DFT results

With HSE06 hybrid DFT, we obtain for Fe on Ga's site next to a vacancy of Ga in wurtzite GaN in P63mc (charge -2, spin 3, about C1 symmetry, nucleus: Ga with 4 N at 1.93 to 1.95 Å, 3.21 Å from the atom with the most spin) (remark: the isotropic part lacks core polarization) an isotropic hyperfine parameter a(⁶⁹Ga) of 5.69 MHz and a b(⁶⁹Ga) (axial hf term, A∥ = a + 2b) of 0.64 MHz.